Simulation summary

According to scalar-relativistic ωB97M-V, the isolated neutral Tc–Ru diatomic system (lowest electronic state found, relative to the separated-atom limit) (remark: not checked against measurements) has an interaction energy at a separation of 0.7 Å of 913.3 eV, an interaction energy at a separation of 0.8 Å of 531.1 eV, an interaction energy at a separation of 0.9 Å of 308.1 eV, an interaction energy at a separation of 1 Å of 181.2 eV, an interaction energy at a separation of 1.1 Å of 106.8 eV and an interaction energy at a separation of 1.2 Å of 62.23 eV.
At the r2SCAN+rVV10 level, 12.5 cat.% Al + 6.25 cat.% Si co-doped tetragonal Hf0.5Zr0.5O2 (P42/nmc) with compensating O vacancies on 3.12% of O sites (fully relaxed Hf13Zr13Al4Si2O62 supercell, one special quasi-random structure) (remark: this method missed its lab check; the polar phase is strongly distorted; the tetragonal cell is distorted, and is tetragonal only on average) shows an energy referenced to the polar Pca21 structure of -105.9 meV per formula unit.
At the r2SCAN level, an O atom (of a hydroxyl; neighbours Ga at 2.05 Å (which has 5 O), Ga at 2.10 Å (5 O), Zn at 2.18 Å (4 O); H at 0.966 Å; 0.97 Å from the defect) at interstitial H (charge -1; as a hydroxyl; nearest metals Ga at 2.5 Å, Ga at 2.6 Å, Zn at 2.6 Å, Ga at 2.8 Å and Zn at 2.9 Å) in amorphous InGaZnO4 (cooled at 270 K/ps) (remark: not checked against measurements; a learned potential made the glass; it may ionize in a larger cell; metals trap two of the electrons, and in HSE06 such forms are almost never as stable as charge +1; without the cell's charged background, about 0.2 eV higher per unit of positive charge; with the core hole its sign may differ) shows an initial-state O 1s core-level binding energy shift relative to the O average in the defect-free film of 1.04 eV and an O 1s binding energy shift in the initial-state approximation, relative to the same atom without the defect of 1.47 eV.
At the HISS level, a threefold-coordinated C atom (Si_3≡C•) near the interface of SiO2 on polar 4H-SiC faces (1.0 Å into the 4H-SiC from interface 2, the C face, (000-1), of 4H-SiC against SiO2, Fermi level at the VBM of 4H-SiC, against H2 molecules) (remark: one site in one model; not checked against measurements) shows a formation energy relative to the H-passivated site (q = +1) of 2.37 eV, a formation energy relative to the H-passivated site (q = 0) of 2.21 eV and a formation energy relative to the H-passivated site (q = -1) of 4.40 eV.
According to r2SCAN, a Ga atom (bonded to 4 O; 3.55 Å from the defect) (the lower in coupling of 2 such) at an O vacancy holding two H (charge +2; as one H on metal and a hydroxyl; the missing O was bonded to 3 Ga; nearest metals Ga at 1.6 Å, Ga at 2.0 Å, Ga at 2.3 Å, Zn at 3.1 Å and Ga at 3.2 Å) in amorphous gallium zinc oxide with an atomic Ga:Zn ratio of 2:1 (remark: such values missed their lab check; a learned potential made the glass) has a ⁷¹Ga C_Q of -20.7 MHz and a quadrupolar asymmetry of 0.30.
According to HSE06 ΔSCF on r2SCAN geometries, C on N's site in β-Si3N4 (P63/m) (charge -1, on the N site with 3 Si at 1.73 to 1.74 Å, atom: N with 3 Si at 1.71 to 1.75 Å, 2.8 Å from the defect) (remark: such values missed their lab check) has a N 1s binding energy shift with respect to the corresponding site in the pristine bulk of -0.78 eV and a N 1s BE shift referenced to the mean over N sites in the pristine host of -1.09 eV.
At the one-shot HSE06 on r2SCAN+rVV10 orbitals and geometries level, a substrate-free HfO2 film 6 cation layers thick, cut parallel to the (100) plane of the antipolar Pbca crystal (indexing cell: 10.0 × 5.2 × 5.0 Å, surface substitution: 3 O by 2 N, substitutions per face: 1 per 26 Å² cell) (remark: not checked against measurements; the k-mesh can miss a band edge) shows an ionization energy averaged over both surfaces of 7.20 eV, an E_ea averaged over the two sides of 2.94 eV and a theoretical bandgap energy (counting any surface states) of 4.26 eV.
According to r2SCAN+rVV10, tetragonal (P42/nmc) ZrO2 with Ge on 12.5% of the cation sites, with the dopants filling adjacent cation planes in turn, normal to the polar phase's b axis (stress-free, Zr28Ge4O64 cell) (remark: this method missed its lab check; the monoclinic phase is strongly distorted) has a ΔE vs. monoclinic (P2_1/c) of -22.0 meV per formula unit.
According to r2SCAN+rVV10, V_O near the interface of amorphous HfO2 deposited on monolayer MoS2 (a-HfO2 side, 5.2 Å from interface 1, site with 4 Hf nearest neighbors) (remark: one site in one model; a nearby site is lower; a lower state of another sort isn't counted; not converged with the cell's size; a lower structure may be missing; the same calculation in HSE06 missed its lab check) has an effective correlation energy U for defect charge q = +1 of -0.52 eV.
According to HSE06-D3(BJ) on r2SCAN+rVV10 geometries, a bilayer of H-WSTe (Te-W-S from the bottom) on MoSe2 in AbA AbA stacking (stacking listed bottom to top, anions in uppercase, layers strained to a common in-plane lattice constant) (remark: not checked against measurements; sensitive to the layer spacing, which this method didn't relax) has an energy relative to AbA BcB stacking of 130.62 meV per unit cell.
At the rev-vdW-DF2//r2SCAN+rVV10 level, the reaction [C5H7O2]* + MoOF4 → F* + [C5H7O2]MoOF3* at a full inhibitor layer of acetylacetone (enol) (bound by Hacac → C5H7O2* + ½ H2; 3.3 per nm²) on clean Mo(110) surface (simulation cell cross-section 1.54 nm²) (remark: not checked against measurements; from a constrained structure, not a true saddle) shows an E_TS − E(separated reactants) of 0.17 eV.
At the rev-vdW-DF2//r2SCAN+rVV10 level, the reaction Ta(NMe2)5 → Ta(NMe2)4* + NMe2* (Ta(NMe2)5 = pentakis(dimethylamido)tantalum) at a full inhibitor layer of acetylacetone (enol) (bound by Hacac → C5H7O2* + ½ H2; 2.5 per nm²) on clean Ru(0001) surface (simulation cell cross-section 1.57 nm²) (remark: not checked against measurements; from a constrained structure, not a true saddle; the inhibitors move aside, over an unknown barrier) shows an E_TS − E(separated reactants) of 1.94 eV, an activation barrier from the adsorbed state of 2.85 eV and a transition-state energy difference between the inhibited and uninhibited surfaces (inhibited − uninhibited, each at its best site) of 3.54 eV.
According to HSE06 on r2SCAN+rVV10 geometries, zirconium-doped tetragonal-phase HfO2 (P42/nmc), doping level 75% of cation sites (fully relaxed Zr24Hf8O64 supercell, one special quasi-random structure) (remark: the same calculation in r2SCAN+rVV10 missed its lab check) has an energy referenced to the polar Pca21 structure of 42.8 meV per formula unit.
At the r2SCAN+rVV10 level, SiMe3(NMe2) adsorbed on bare Si(100), with buckled dimers (p(2×2)) (coverage 0.85 per nm², intact) shows a Bader charge on the adsorbate (net, positive for electron loss) of -0.06 e and an adsorption-induced vacuum level shift of -1.41 eV.
According to ωB97M-V//ωB97X-D3(BJ), gaseous PdF4⁻ (anion of: palladium tetrafluoride) has a ground-state spin multiplicity (2S + 1) of 2.
At the ωB97X-D3(BJ) level, an intermediate in the gas-phase formation of TaClF4 and Al(CH3)2F from TaF5 and Al(CH3)2Cl via ligand exchange (on the singlet surface, new bonds made with the old ones still present) shows an entropy relative to the separated reactants at 298 K and 1 bar of -177.5 J/(mol K) and a net charge of the first reactant fragment from Hirshfeld population analysis of -0.07 e.